Computed values

At the DFT (r2SCAN) level, La4AuGeO (Cmcm, #63) shows a nearest neighbours (La–O) of 2.44 Å, a nearest neighbours (La–Au) of 2.93 Å and a nearest neighbours (La–Ge) of 3.00 Å. At the DFT (r2SCAN) level, Tl2Ca2O5 (Cmc2_1, #36) shows a nearest neighbours (Tl–O) of 2.09 Å and a nearest neighbours (Ca–O) of 2.25 Å. According to DFT (r2SCAN), Ti6VIr5 (Immm, #71) has a nearest neighbours (Ti–V) of 2.64 Å and a nearest neighbours (Ti–Ir) of 2.66 Å. According to r²SCAN+rVV10, Fr2LiAcCl6 (Fm-3m) has a nearest neighbours (Li–Cl) of 2.56 Å, a nearest neighbours (Ac–Cl) of 2.85 Å and a nearest neighbours (Fr–Cl) of 3.83 Å. At the DFT (r2SCAN) level, Li2Se2O7 (Pnma) shows a nearest neighbours (Se–O) of 1.61 Å and a nearest neighbours (Li–O) of 1.96 Å. According to DFT (r2SCAN), Ba4AuZn3 (Pmm2, #25) has a nearest neighbours (Zn–Zn) of 2.56 Å, a nearest neighbours (Au–Zn) of 2.66 Å, a nearest neighbours (Ba–Zn) of 3.40 Å and a nearest neighbours (Ba–Au) of 3.42 Å. According to DFT (r2SCAN), Sc4Ir2Zn (R-3m, #166) has a nearest neighbours (Sc–Ir) of 2.71 Å and a nearest neighbours (Sc–Zn) of 2.84 Å. According to r²SCAN+rVV10, Tl3YbCl6 (P2_1/c, #14) has a nearest neighbours (Yb–Cl) of 2.60 Å and a nearest neighbours (Tl–Cl) of 3.07 Å. At the DFT (r2SCAN) level, AgZn5 (Amm2) shows a nearest neighbours (Zn–Zn) of 2.68 Å and a nearest neighbours (Ag–Zn) of 2.70 Å. At the r²SCAN+rVV10 level, BaCaSnSb2 (Cmc2_1, #36) shows a nearest neighbours (Sn–Sb) of 2.98 Å, a nearest neighbours (Ca–Sb) of 3.16 Å and a nearest neighbours (Ba–Sb) of 3.51 Å. According to r²SCAN+rVV10, K2SrI2Cl2 (I4/mmm) has a nearest neighbours (Sr–Cl) of 2.76 Å, a nearest neighbours (Sr–I) of 3.21 Å and a nearest neighbours (K–I) of 3.46 Å. According to r²SCAN+rVV10, Rb3Ba2UTe6 (C2/m, #12) has a nearest neighbours (U–Te) of 3.03 Å, a nearest neighbours (Ba–Te) of 3.46 Å and a nearest neighbours (Rb–Te) of 3.58 Å.